{"formula": "MgBe2N2", "sg": "P-3m1", "case": "(0001) surface, ending in Be over N, from the bulk band edges", "xc": "HSE06", "CBM depth below vacuum [eV]": -0.36}